Simulation summary

CaF2-type NiSi$_2$(110)/cubic YSe(100) by r²SCAN+rVV10 => work of separation 1.70 J/m2, closest atomic contact across the interface 2.68 angstrom, contact potential difference Φ(film) − Φ(substrate) 1.90 eV
cubic AuZn(110)/tetragonal Hf$_3$Ge(110) by r²SCAN+rVV10 => work of separation 3.82 J/m2, closest atomic contact across the interface 2.62 angstrom, contact potential difference Φ(film) − Φ(substrate) 1.09 eV
rhombohedral Ba$_3$W$_2$O$_9$(11$\bar{2}$0)/orthorhombic InI(010) by r²SCAN+rVV10 => work of separation 0.46 J/m2, closest atomic contact across the interface 2.38 angstrom, interface dipole potential step ΔV -1.64 eV
defect chalcopyrite ZnAl$_2$Te$_4$(100)/cubic ZnSe(110) by r²SCAN+rVV10 => work of separation 0.12 J/m2, closest atomic contact across the interface 3.59 angstrom, interface dipole potential step ΔV -0.14 eV
Co(0001)/rutile-structured GeO$_2$(101) interface by r²SCAN+rVV10 (remark: this method failed a lab check: a work of adhesion's change between two substrates) => work of separation 2.13 J/m2, W$_{adh}$ (upper limit 2 × metal surface energy) 2.13 J/m2, Young contact angle θ$_Y$ 99 deg
orthorhombic Pt$_3$Ge$_2$(100)/cubic LuPd(110) by r²SCAN+rVV10 => work of separation 3.80 J/m2, closest atomic contact across the interface 2.68 angstrom, contact potential difference Φ(film) − Φ(substrate) 1.63 eV
hexagonal TiB$_2$(10$\bar{1}$1)/bixbyite Tm$_2$O$_3$(110) by r²SCAN+rVV10 (remark: this method failed a lab check: work of separation) => work of separation 1.52 J/m2
tetragonal Ta$_2$Ni(110)/body-centered cubic Ta(110) by r²SCAN+rVV10 => work of separation 5.14 J/m2, closest atomic contact across the interface 2.64 angstrom, contact potential difference Φ(film) − Φ(substrate) -1.00 eV
cubic perovskite RbCaF$_3$(110)/cubic GaSb(110) by r²SCAN+rVV10 => work of separation 0.78 J/m2, closest atomic contact across the interface 1.98 angstrom, interface dipole potential step ΔV -0.73 eV
orthorhombic Bi$_2$SiO$_5$(100)/rhombohedral NaLuS$_2$(10$\bar{1}$4) by r²SCAN+rVV10 => work of separation 1.10 J/m2, closest atomic contact across the interface 2.11 angstrom, interface dipole potential step ΔV -0.69 eV
Pm-3m LiTl(110) on P213 RuGe(110) by r²SCAN+rVV10 (remark: this method failed a lab check: work of separation) => work of separation 1.99 J/m2
P4/nmm BaZrN2(001) on C2/m As2Te3(100) by r²SCAN+rVV10 => work of separation 0.49 J/m2, closest atomic contact across the interface 2.11 angstrom, interface dipole potential step ΔV -2.43 eV